Calculations on tetragonal MnVZn6 (space group P4/mmm, No. 123) with GGA-PBEsol (remark: doubtful) yield a DOS within ~0.2 eV of E_F of 0.410 states/eV per atom, a spin polarization near the Fermi level of -5.39 % and a largest on-site spin moment of 2.436 μ_B.

With LDA+SOC, we obtain for tetragonal NiW (space group P4/mmm, No. 123) (biaxial ε_∥ = -0.8%, (001) plane) a DOS within ~0.2 eV of E_F of 0.946 states/eV per atom and an average Fermi velocity of 4.031 10⁵ m/s.

With vdW-DF, we obtain for tetragonal FeNi (space group P4/nmm, No. 129) ((110)-plane biaxial strain: +2%, cell clamped out of plane) a DOS within ~0.2 eV of E_F of 0.908 states/eV per atom, an average Fermi velocity of 3.038 10⁵ m/s, a spin polarization near the Fermi level of -59.75 % and a largest on-site spin moment of 2.655 μ_B. When unstrained Fe0.5Ni0.5 (alloy, Fm-3m) is measured, the ordered moment is 2.6 μB (for Fe, neutron diffraction and magnetometry).

Calculations on EuGe2-type calcium disilicide with GGA-PBE yield a DOS within ~0.2 eV of E_F of 0.184 states/eV per atom, an average Fermi velocity of 6.358 10⁵ m/s, a direction-averaged ω_p of 3.088 eV, an in-plane Drude plasma frequency of 3.346 eV, a Drude plasma energy ħω_p along the c axis of 2.493 eV and a ρ × λ (directional average) of 35.11 10⁻¹⁶ Ω m².

Calculations on rock-salt scandium bismuthide with r2SCAN meta-GGA yield a DOS within ~0.2 eV of E_F of 0.153 states/eV per atom and an average Fermi velocity of 6.305 10⁵ m/s.

Calculations on ZrReS3Te (space group P3m1) with r2SCAN meta-GGA yield a DOS within ~0.2 eV of E_F of 0.798 states/eV per atom.

Calculations on rutile vanadium dioxide (space group P4_2/mnm, No. 136) with DFT-LDA yield a DOS within ~0.2 eV of E_F of 0.777 states/eV per atom.

With GGA-PBE, we obtain for orthorhombic AuCuSn2 (space group Pmma, No. 51) (+3% axial strain in the [010] direction) a DOS within ~0.2 eV of E_F of 0.372 states/eV per atom, an elastic strain energy of 2.440 meV atom⁻¹ and a uniaxial stress (tension positive) of 1.006 GPa.

With GGA-PBEsol, we obtain for trigonal N2VZr (space group P-3m1, No. 164) (biaxial ε_∥ = -1.5%, (0001) plane) a DOS within ~0.2 eV of E_F of 0.654 states/eV per atom, an average Fermi velocity of 3.348 10⁵ m/s, an elastic strain energy of 5.920 meV atom⁻¹ and an average of the two in-plane principal stresses (tension taken as positive) of -6.663 GPa.

Calculations on cubic In2LiMg (space group F-43m, No. 216) (under 3 GPa pressure) with GGA-PBEsol yield a DOS within ~0.2 eV of E_F of 0.471 states/eV per atom and an average Fermi velocity of 9.111 10⁵ m/s.

Calculations on tetragonal InPdSn4Y2 (space group P4/mmm, No. 123) (-3% axial strain in the [110] direction) with GGA-PBEsol yield a DOS within ~0.2 eV of E_F of 0.478 states/eV per atom, an elastic strain energy of 5.553 meV atom⁻¹ and a uniaxial stress (tension positive) of -2.783 GPa.

Calculations on Ti2Ga (space group P63/mmc) with revPBE yield a DOS within ~0.2 eV of E_F of 1.220 states/eV per atom.

Calculations on cubic MoTaW2 (space group F-43m, No. 216) with DFT-LDA yield a DOS within ~0.2 eV of E_F of 0.428 states/eV per atom and an average Fermi velocity of 7.656 10⁵ m/s.

With DFT-LDA, we obtain for hexagonal N3Nb2Ta (space group P-6m2, No. 187) ((0001)-plane biaxial strain: +2.25%, cell clamped out of plane) a DOS within ~0.2 eV of E_F of 0.112 states/eV per atom, an elastic strain energy of 27.53 meV atom⁻¹ and an average of the two in-plane principal stresses (tension taken as positive) of 17.80 GPa.

Calculations on γ-CuTi (+1.5% [110] uniaxial strain, lateral dimensions fixed) with GGA-PBEsol yield a DOS within ~0.2 eV of E_F of 0.608 states/eV per atom, an average Fermi velocity of 3.851 10⁵ m/s and an elastic strain energy of 1.774 meV atom⁻¹.

With GGA-PBE, we obtain for orthorhombic CoFePt2 (space group Pmmm, No. 47) (remark: doubtful: the average over energy may be far from the value at the Fermi level itself, and can even change the other way) a DOS within ~0.2 eV of E_F of 0.998 states/eV per atom.

With r²SCAN+rVV10, we obtain for orthorhombic ordered W0.5Mo0.5N (space group Pmm2, No. 25) a DOS within ~0.2 eV of E_F of 0.507 states/eV per atom and an average Fermi velocity of 5.495 10⁵ m/s.

With GGA-PBE, we obtain for hexagonal IrRu (space group P-6m2, No. 187) (biaxial ε_∥ = -3%, (0001) plane) a DOS within ~0.2 eV of E_F of 0.922 states/eV per atom, an average Fermi velocity of 5.770 10⁵ m/s, an elastic strain energy of 63.85 meV atom⁻¹ and an average of the two in-plane principal stresses (tension taken as positive) of -25.88 GPa.

Calculations on monoclinic Cu3PtSn4 (space group P2/m, No. 10) (biaxial ε_∥ = +2%, (010) plane) with GGA-PBE yield a DOS within ~0.2 eV of E_F of 0.366 states/eV per atom, an elastic strain energy of 4.629 meV atom⁻¹ and an average of the two in-plane principal stresses (tension taken as positive) of 1.994 GPa.

With GGA-PBEsol, we obtain for Ru4Ir (space group I4/mmm) a DOS within ~0.2 eV of E_F of 1.031 states/eV per atom.

Calculations on Pb2HfRuO6 (space group I4mm) with r2SCAN meta-GGA yield a DOS within ~0.2 eV of E_F of 0.272 states/eV per atom, a spin polarization near the Fermi level of -100 % and a largest on-site spin moment of 1.426 μ_B.

Calculations on monoclinic EuGaO3 (space group C2/m, No. 12) with GGA-PBEsol yield a DOS within ~0.2 eV of E_F of 0.881 states/eV per atom, a spin polarization near the Fermi level of 100 %, a shear modulus (VRH average) of 49.44 GPa, a modulus of elasticity (Hill average) of 132.2 GPa and a largest on-site spin moment of 5.962 μ_B.

With GGA-PBE, we obtain for WCrB8 (space group C2/m) a DOS within ~0.2 eV of E_F of 0.116 states/eV per atom.

With optB88-vdW, we obtain for trigonal Ge2PtZn (space group P-3m1, No. 164) (using the PtZnSn2 cell parameters) a DOS within ~0.2 eV of E_F of 0.493 states/eV per atom and an average Fermi velocity of 6.305 10⁵ m/s.